CsFe(SO4)2 (space group P-3) by r2SCAN+U => lattice vibrational free energy at 50 K 88 meV/atom, lattice vibrational free energy at 100 K 86 meV/atom, lattice vibrational free energy at 200 K 75 meV/atom, lattice vibrational free energy at 298 K 57 meV/atom, lattice vibrational free energy at 600 K -29 meV/atom, lattice vibrational free energy at 1000 K -193 meV/atom
W7MoSe16 (space group P-6m2) by r²SCAN => orientationally averaged clamped-ion permittivity 11.90, isotropic average of the static dielectric tensor 12.0, average polar phonon energy 33 meV, average phonon energy 24 meV
Zr<sub>2</sub>Ni<sub>2</sub>InSb (space group I-42d), hole transport by HSE06+SOC => Seebeck coefficient S at T = 900 K and doping concentration 1e+18 cm⁻³ -171 μV K⁻¹, Seebeck coefficient S at T = 900 K and doping concentration 1e+19 cm⁻³ 10 μV K⁻¹, Seebeck coefficient S at T = 900 K and doping concentration 1e+20 cm⁻³ 351 μV K⁻¹, Seebeck coefficient S at T = 900 K and doping concentration 1e+21 cm⁻³ 184 μV K⁻¹
NiAs-type MnSe (space group P63/mmc) by r²SCAN (remark: without LO-TO splitting) => highest optical phonon frequency at Γ 217 1/cm
CaMg<sub>2</sub>VF<sub>8</sub> (space group Cmmm), calculated at 300 K by r2SCAN+U => ω at 50% κ<sub>ph</sub> accumulation (100 nm grains) 123 1/cm, ω at 90% κ<sub>ph</sub> accumulation (100 nm grains) 288 1/cm
YAgTeSe (space group Cmm2), calculated at 300 K by r2SCAN+rVV10 => κ<sub>L</sub> along a in a single 100 nm grain 0.83 W/m-K, κ<sub>L</sub> ∥ b (within one 100 nm grain) 0.78 W/m-K, lattice thermal conductivity along the c axis within a single 100 nm grain 0.66 W/m-K
Ti<sub>3</sub>Rh<sub>2</sub>In<sub>3</sub> (space group P-62m) by r²SCAN => T<sub>c</sub> (μ* = 0.10) 0.00 K, T<sub>c</sub> (μ* = 0.16) 0.00 K
AgInTe<sub>2</sub> (silver indium telluride) (space group Pna2<sub>1</sub>) by r2SCAN+SOC (remark: The undoped crystal's own electrons and holes change the coefficient by 10 μV/K or more up to 10¹⁸ per cm³ at 600 K and up to 10¹⁹ at 900 K, and the second set's often at heavier doping and lower temperature too. Those values, of which some even have their sign reversed, hang on the gap, and on giving electrons and holes the same relaxation time. r2SCAN usually makes a gap too narrow. HSE06 gives these bands a gap of 0.85 eV) => undoped c-axis Seebeck coefficient at 300 K -729 μV K⁻¹, undoped c-axis Seebeck coefficient at 600 K -354 μV K⁻¹, undoped c-axis Seebeck coefficient at 900 K -233 μV K⁻¹